DFT results

1. Rb4Au4Se2TeS (Imm2): HISS calculated band-gap energy 2.92 eV
2. cubic vanadium monocarbide: GW (G₀W₀@PBE) calculated band-gap energy 0.00 eV [observed: band gap = 0 eV (NaCl type, a metal, no gap)]
3. W2Ru3Al3 (P-6m2): DFT-LDA calculated band-gap energy 0.00 eV
4. ZnAsS3 (C2/m), +0.5% biaxial strain in the (001) plane: mBJ calculated band-gap energy 2.55 eV